Compound; Space group; Method; Result
FeCu4SeS3; Cm, #8; MACE-MPA-0 (machine-learned potential); formation energy -0.25 eV atom⁻¹
Hf8AlGa3N4; R-3m; PET-OMat-S (machine-learned potential); elastic Debye temperature θD 343.5 K